{"compound": "Al2GaNP2", "space_group": "I-4m2, no. 119", "system": "(100) surface, film thickness 7.3 Å", "method": "DFT-LDA", "conduction band minimum below the vacuum level [eV]": 4.42}
{"compound": "CdHgSeTe", "space_group": "R3m, no. 160", "system": "(11-20) surface, film thickness 4.6 Å", "method": "PW91", "conduction band minimum below the vacuum level [eV]": 3.58}
{"compound": "CdI2-type platinum diselenide", "system": "nanosheet, 1-layer slab", "method": "PBE+D3(BJ)", "conduction band minimum below the vacuum level [eV]": 4.30}
{"compound": "Mg4Se3Te", "space_group": "Cm, no. 8", "system": "(010) surface, film thickness 8.6 Å", "method": "HSE06+D3(BJ)", "conduction band minimum below the vacuum level [eV]": 3.15}